Computed values

ScGaAl2O6 in P-3m1
functional: PBEsol
ε<sub>s</sub>: 14.6

BiNiPZr<sub>2</sub> in #194
functional: MACE-MPA-0 (machine-learned potential)
elastic tensor component C<sub>44</sub>: 47.45 GPa
isotropic Poisson ratio (VRH): 0.322
v<sub>L</sub> (polycrystal): 4.505 km/s
v<sub>t</sub> (polycrystal): 2.308 km/s
Debye temperature from elastic constants: 287.0 K

IIn<sub>2</sub>LiTe<sub>3</sub> in #8
functional: rSCAN
average electron effective mass: 0.25 m₀

Al5BP6 in C2/m
functional: PBEsol
average volume per atom: 15.5 A^3/atom

GeHfTi in #129, +3% biaxial strain in the (110) plane
functional: LAK
average volume per atom: 19.0 A^3/atom

Ti5VAg8 in Cmmm, +2.4% biaxial strain in the (001) plane
functional: SevenNet-0 (machine-learned potential)
remark: not the ground state
average volume per atom: 17.8 A^3/atom

FeNiPdPt in #25, -3.6% biaxial strain in the (100) plane, other dimensions held
functional: PBEsol
DOS within ~0.4 eV of E<sub>F</sub>: 0.917 states/eV per atom
spin polarization near the Fermi level: -54.05 %
largest local spin magnetic moment μ<sub>spin</sub>: 3.075 μB
E<sub>strained</sub> − E<sub>unstrained</sub>: 61.35 meV/atom
mean in-plane stress σ<sub>∥</sub> (positive = tensile): -22.05 GPa

Sr7Bi3O2 in I4/mmm
functional: PBEsol
remark: without LO-TO splitting
maximum zone-center phonon frequency (no LO-TO splitting): 280 1/cm

C<sub>13</sub>H<sub>10</sub>N<sub>4</sub>O<sub>5</sub> in #5
functional: rVV10
remark: doubtful
directional harmonic mean hole mass ⟨1/m<sub>h</sub>*⟩⁻¹: 3.398 m₀

AgBiNa<sub>2</sub>S<sub>4</sub> in #85, P-4 order with 33% unlike pairs
functional: AM05
remark: doubtful: it includes the strain energy of another functional's geometry
ΔE vs. I-4 order: -32.91 meV/atom

CoRhCl6 in R-3, at 3 GPa
functional: LDA
net magnetic moment μ: 0.40 μB/atom

B<sub>3</sub>InN<sub>2</sub>Sb<sub>2</sub> in #25
functional: rev-vdW-DF2
average volume per atom: 16.8 A^3/atom

Cu<sub>4</sub>Sc<sub>3</sub> in #139
functional: r2SCAN
DOS within ~0.2 eV of E<sub>F</sub>: 0.516 states/eV per atom
spin polarization near the Fermi level: 30.22 %
G<sub>Hill</sub>: 42.77 GPa
VRH-averaged elastic modulus E: 111.5 GPa
elastic tensor component C<sub>11</sub>: 130.4 GPa
elastic tensor component C<sub>12</sub>: 77.88 GPa

zinc-blende CdS in F-43m, +1% uniaxial strain along [110]
functional: optB88-vdW
average electron effective mass: 0.10 m₀
experiment: unstrained CdS (phase not stated): electron mass = 0.21 m_e (averaged effective mass)

Cu2Ga2Sn in P-3m1
functional: r2SCAN
average volume per atom: 17.4 A^3/atom

C<sub>10</sub>H<sub>10</sub>O<sub>2</sub>S<sub>2</sub> in #15, +1.5% biaxial strain in the (010) plane
functional: HSE06+D3
first-shell O bond distance (max.): 1.421 Å
ε<sub>⊥</sub> (normal to the (010) plane): -0.978 %